Calculated properties

HSE06 predicts that S at an O vacancy near the interface of SiO2 with the polar faces of 4H-SiC (d = 0.7 Å into a-SiO2 from interface 2, 4H-SiC(000-1) C face / a-SiO2) (remark: one site in one model; this method missed its lab check) has a (+1/0) charge transition level above the VBM of 4H-SiC of 0.09 eV.